NaCl-type indium monoselenide / PBE+D3(BJ) / D_calc 6.472 g/cc / mean distance to the closest neighbouring atom 2.919 Å / a-axis lattice constant 5.837 Å / shortest In nearest-neighbor distance 2.919 Å; vs experiment: InSe (phase not stated): density 5.55 g/cm³